1. F-covered W(110) (8.0 F atoms per nm² on the terrace), etch step *WF3 + *F → WF4(g) (the W is an adatom, and takes F from the terrace), in-plane supercell area: 1.13 nm2: r2SCAN+rVV10 (remark: not checked against measurements; a structure isn't fully relaxed) reaction energy including product desorption 4.94 eV, reaction energy of the product desorption step 4.80 eV
2. amorphous In-Zn-O with In:Zn = 1:1, In atom (bonded to 6 O; 3.29 Å from the defect) at an O vacancy holding one H (charge +1; as H on metal; the missing O was bonded to 1 In and 3 Zn; nearest metals Zn at 1.7 Å, In at 2.2 Å, Zn at 2.4 Å, Zn at 2.5 Å and In at 3.3 Å): LAK on r2SCAN geometries (remark: such values missed their lab check, which had only other elements; a learned potential made the glass) ¹¹⁵In NMR quadrupolar coupling parameter C_Q 209 MHz
3. a-InGaZnO4, O atom (bonded to 3 In; 2.90 Å from the defect) at interstitial H (charge +1; as a hydroxyl; nearest metals In at 2.4 Å, In at 2.6 Å, Ga at 2.9 Å, In at 3.0 Å and Ga at 3.1 Å): r2SCAN meta-GGA (remark: not checked against measurements; a learned potential made the glass; without the cell's charged background, about 0.2 eV higher per unit of positive charge; with the core hole its sign may differ) initial-state O 1s core-level binding energy shift relative to the O average in the defect-free film -0.63 eV, defect-induced initial-state shift in the O 1s binding energy of the same atom 0.09 eV
4. amorphous Si3N4 with 4.3 NH2 and 4.3 NH per nm², reaction N-H* + MoCl5 → N-MoCl4* + HCl at a full inhibitor layer of butylamine (bound by BuNH2 → C4H11N*; 1.7 per nm²), less one molecule per cell,, 1.16 nm² cell: r2SCAN+rVV10 (remark: an unconfirmed saddle; one patch of a glass that a learned potential made; the slab has a lower form) reacting Mo-N distance at the transition state 2.10 Å, shorter active N-H distance in the transition state 1.32 Å, longer active N-H distance in the transition state 1.33 Å, reacting Mo-Cl distance at the transition state 2.36 Å, reacting H-Cl distance at the transition state 2.70 Å
5. polar Pca2₁ ZrO2 containing Ca on 3.12% of cation sites together with compensating O-site vacancies on 1.56% of O sites, (111) film, biaxial strain ε = -2%, one Zr31CaO63 quasirandom cell, lowest-lying unconstrained +P to −P path found, 32 f.u.: HSE06 on r2SCAN+rVV10 geometries (remark: not checked against measurements) energy barrier to polarisation reversal, ΔE_b 21.5 meV per formula unit
6. amorphous phase of In-Ga-Zn-O with 1:3:2 cation stoichiometry, O atom (bonded to 2 Ga and 2 Zn; 3.77 Å from the defect) at interstitial H (charge +1; as a hydroxyl; nearest metals Ga at 2.5 Å, Ga at 2.6 Å, In at 2.9 Å, In at 3.3 Å and Zn at 3.5 Å): HSE06 on r2SCAN geometries (remark: such values missed their lab check; a learned potential made the glass; the sign means little, as η is near 1) ¹⁷O QCC (C_Q) 2.84 MHz
7. tetragonal (P42/nmc) ZrO2 with uncompensated vacancies on 1.56% of the O sites, stress-free, Zr32O63 cell: r2SCAN+rVV10 (remark: this method missed its lab check) relative energy (polar Pca2_1 phase = 0) 24.0 meV per formula unit
8. transition state for the gas-phase protolysis reaction WCl6 + CH3OH → W(CH3O)Cl5 + HCl, on the singlet surface: ωB97X-V r_W–Cl (breaking bond) 3.04 Å, W-Cl Mayer bond order (breaking bond) 0.43, r_H–O (breaking bond) 1.19 Å, H-O Mayer bond order (breaking bond) 0.42, incipient W–O bond distance 2.04 Å, Mayer bond order of the incipient W···O bond 0.71
9. the reaction Ru(acac)3* → Ru(CH3C(O)CC(CH3)O)(acac)2* + H* on Al-terminated RuAl(100), acac: acetylacetonate: rev-vdW-DF2 (remark: a much lower path may exist) d_TS(C-H), breaking bond 1.47 Å, rigid-slab imaginary frequency at the first-order saddle point, given as a positive number 1140 cm-1, Bader charge on the adsorbate in the transition state (net) -4.50 e, ZPE difference between transition state and initial state -0.24 eV
10. a-AlOF, ligand transfer F* + TiCl4 → Cl* + TiFCl3, which hands Cl to a top Al atom (originally bonded to 4 F and 2 O), in-plane supercell area: 1.39 nm2: r2SCAN+rVV10 (remark: not checked against measurements; one site of one small amorphous model; the product has a lower form; the starting site has a lower form) overall reaction energy, separated reactants to separated products 1.15 eV, reaction energy of the product desorption step 1.72 eV
11. LaF3(0001), ligand transfer F* + Sn(acac)2 → acac* + SnF(acac), which hands acac to a top La atom (originally bonded to 9 F), 1.33 nm² cell: r2SCAN+rVV10 ZPE contribution to the adsorption energy of the unreacted adsorbed state -0.01 eV
12. gaseous IrOBr2⁺, singlet, cation of: dibromooxoiridium: PBE0-D3(BJ)//ωB97X-D3(BJ) singlet–triplet splitting ΔE_ST (triplet minus singlet, no ZPE) 0.10 eV
13. Ni–La pair (neutral atoms, isolated), lowest state found, E(AB) − E(A) − E(B): scalar-relativistic MP2 (remark: not checked against measurements; far from CCSD(T), as second order isn't enough) interatomic potential at 1.4 Å 14.96 eV, interatomic potential at 1.5 Å 6.577 eV, interatomic potential at 1.6 Å 1.359 eV, interatomic potential at 1.8 Å -3.557 eV, interatomic potential at 2 Å -4.857 eV
14. zinc blende Ge0.5Si0.5, substitutional Mg impurity at the Ge site (MgGe), ordered cell, defect charge -2, defect density 1e20 cm⁻³, scattering by free carriers not included: r2SCAN + T-matrix and Boltzmann transport (remark: this method missed its lab check on dopants that give free carriers; the change in the bonds probably reaches beyond the atoms calculated; the real, disordered material conducts heat much less well) phonon thermal conductivity at room temperature with the defect's mass mismatch but unchanged force constants 90.9 W/m·K, κ_lat at room temperature with the defect modeled as a pure force-constant perturbation 50.0 W/m·K
15. molybdenum impurity at the Σ5 (310)[001] symmetric tilt boundary in fcc rhodium, substitutional at Rh site, 4.38 solute atoms/nm²: PBEsol + Landauer transport (remark: the same calculation in r2SCAN missed its lab check on pure metals' clean boundaries; may not be converged) solute-induced increase in specific grain boundary resistance 0.127 fΩ m², specific resistance 0.670 fΩ m², mean electron reflectance 61.1 %, ballistic Landauer conductance per unit area 0.9126 ×10¹⁵ S/m²
16. the aqueous reaction H3PO4 + [Si(OH)3(OAl(OH)3)]⁻ → [P(O)(OH)2(OAl(OH)3)]⁻ + Si(OH)4, undissociated molecules at 1 mol/L in pure water, no explicit solvent: DLPNO-CCSD(T)/CBS//B3LYP-D4 plus ωB97M-V/SMD solvation (remark: checked against only a few measurements) ΔG_rxn at 25 °C -32.7 kJ/mol
17. gas-phase dissociation GeHEt⁺ → GeEt⁺ + H: ωB97M-V//ωB97X-D3(BJ) (remark: not checked against measurements) dissociation energy at 0 K 1.49 eV
18. decomposition of chemisorbed or physisorbed PH3 to surface-bound PH2 and H on Al/Ni-terminated NiAl(110): r2SCAN+rVV10//rev-vdW-DF2 (remark: the same calculation in rev-vdW-DF2 missed its lab check) intrinsic activation energy of the surface step, from the adsorbed reactant 0.16 eV, saddle-point energy with respect to the gaseous reactant -0.97 eV
19. a-HfO2 with a surface OH coverage of 6.7 per nm², reaction [C4H9S]* + Ru(EtCp)2 → EtCp* + [C4H9S]Ru(EtCp) (Ru(EtCp)2 = bis(ethylcyclopentadienyl)ruthenium) at a full inhibitor layer of butanethiol (bound by BuSH + OH* → C4H9S* + H2O; 3.3 per nm²), less one molecule per cell,, 1.19 nm² periodic slab, gas held at 10 Pa: transition-state theory on r2SCAN+rVV10 (remark: not checked against measurements; a lower path may exist; from a constrained structure, not a true saddle; one patch of a glass that a learned potential made; the constraint may raise the top; the separated products may be too high; the true top may be higher; with estimated vibrations) log10 of the net rate per site in s⁻¹ at 150 °C, ignoring competing reactions -36.3, log10 of the net rate per site in s⁻¹ at 250 °C, ignoring competing reactions -29.7, log10 of the net rate per site in s⁻¹ at 350 °C, ignoring competing reactions -25.2
20. gas-phase reaction [BMe2(NEtMe)]2 → 2 BMe2(NEtMe): CCSD(T)//PBE0-D3(BJ) (remark: not checked against measurements) enthalpy of dissociation at 298 K 45.7 kJ/mol
21. gaseous Fe(dmbd)(CO)2, name: dicarbonyl(2,3-dimethylbutadiene)iron: ωB97X-D3(BJ) (remark: a ground state's spin is unsure) Hirshfeld atomic charge of Fe 0.07 e, Hirshfeld charge on the 2,3-dimethylbutadiene ligand -0.07 e, net charge on each carbonyl ligand from Hirshfeld population analysis 0.00 e, Hirshfeld spin density on Fe 2.00, Hirshfeld spin population on the 2,3-dimethylbutadiene ligand -0.10, lowest net spin N_α − N_β on one CO ligand (Hirshfeld partitioning) 0.04
22. SiOₓ glass (x = 1.75, simulated as Si40O70), reaction Si-Si + H2O → Si-OH + H-Si of one molecule with one Si-Si bond, arithmetic mean across 3 typical bonds: PBE0-D3(BJ) on r2SCAN+rVV10 geometries (remark: the same calculation in r2SCAN+rVV10 missed its lab check on reaction energies; the glass is a bond-switching model; many such bonds gave no path) reaction energy relative to the gas-phase molecule and the pristine glass (negative = exothermic) -0.17 eV
23. the aqueous equilibrium [Mn(NH3)(H2O)6]²⁺ ⇌ [Mn(NH3)(OH)(H2O)4]⁺ + H2O + H⁺: ωB97M-V/C-PCM//B3LYP-D4 with no outer waters and a literature proton hydration energy (remark: the same calculation in ωB97M-V/SMD missed its lab check) dissociation constant (pKa, 25 °C) 5.7
24. Rh4Al13 (C2/m): rev-vdW-DF2 d_min(Al-Al) 2.570 Å, d_min(Al-Rh) 2.370 Å, d_min(Rh-Rh) 3.015 Å
25. the aqueous cleavage of the Si-F bond of SiF3-F by HO2⁻ (keeping its O-O bond), 3 further explicit waters, etchant at 1 mol/L, associative path: LC-ωPBE-D3(BJ)/SMD//B3LYP-D4 (remark: this method missed its lab check) Gibbs energy of activation at 25 °C taken as the largest increase from the reactants or any preceding minimum on or off the reaction path 64.6 kJ/mol, log10 of the reaction rate per bond in 1/s from the Eyring equation at 25 °C with 1 M etchant 1.5
26. 3C-silicon carbide, substitutional Al impurity at the Si site (AlSi), lowest-energy configuration for each charge state: r2SCAN meta-GGA (remark: not checked against measurements) relaxation volume (charge state -1, electron reservoir at the VBM) 3.7 Å^3, defect relaxation volume in charge state -1 at E_F = E_CBM 4.2 Å^3, change in formation energy per unit tensile biaxial strain in the (001) plane for charge state -1 with the Fermi level at the valence band maximum -71 meV/%, strain derivative of the defect formation energy under uniaxial tension along [110], charge state -1, Fermi level at the VBM -38 meV/%
27. amorphous phase of In-Ga-Zn-O with 5:1:6 cation stoichiometry, O atom (bonded to 1 In, 1 Ga and 2 Zn; 2.83 Å from the defect) at interstitial H (charge -1; as a hydroxyl; nearest metals Zn at 2.4 Å, Zn at 2.5 Å, Zn at 2.5 Å, Ga at 2.7 Å and In at 2.8 Å): HSE06 on r2SCAN geometries (remark: such values missed their lab check; a learned potential made the glass; it may ionize in a larger cell; metals trap two of the electrons, and in HSE06 such forms are almost never as stable as charge +1; includes a lasting rearrangement of the glass) ¹⁷O QCC (C_Q) -1.83 MHz
28. amorphous phase of In-Ga-Zn-O with 10:1:1 cation stoichiometry, O atom (bonded to 3 In and 1 Ga; 3.41 Å from the defect) at interstitial H (charge +1; as a hydroxyl; nearest metals In at 2.6 Å, In at 2.6 Å, Ga at 2.7 Å, In at 3.1 Å and Zn at 3.2 Å): HSE06 on r2SCAN geometries (remark: such values missed their lab check; a learned potential made the glass) ¹⁷O QCC (C_Q) 2.31 MHz
29. gaseous Mg(NCO)2, name: bis(isocyanato)magnesium: ωB97X-D3(BJ) Mg–N distance (center to ligand) 1.866 Å, N–Mg–N interatomic angle 180 °
30. gaseous TiH(NHMe)3, name: hydridotris(methylamido)titanium: ωB97M-V without VV10//ωB97X-D3(BJ) (remark: not checked against measurements) mean static electronic polarisability 16.4 Å^3
31. clean (100) surface of TiN, bis(ethylcyclopentadienyl)ruthenium adsorbed on a full inhibitor layer of benzotriazole (bound by benzotriazole → C6H4N3* + ½ H2; 5.0 per nm²), less one molecule per cell,, 1.78 nm² periodic slab model: transition-state theory on optB88-vdW//r2SCAN+rVV10 (remark: not checked against measurements; with estimated vibrations) molecular desorption activation energy from the local Arrhenius slope at 250 °C 0.71 eV, log10 of the rate coefficient for molecular desorption in s⁻¹ at 150 °C 9.7, log10 of the rate coefficient for molecular desorption in s⁻¹ at 250 °C 11.4, log10 of the rate coefficient for molecular desorption in s⁻¹ at 350 °C 12.5
32. cyclo[CH2CH2CH2CH2CH2]* -> cyclo[CH2CH2CH2CH2CH]* + H* on Si-terminated TaSi2(10-12): RPBE//rev-vdW-DF2 (remark: not checked against measurements) reaction energy relative to isolated adsorbed species, without coadsorbate interactions 0.15 eV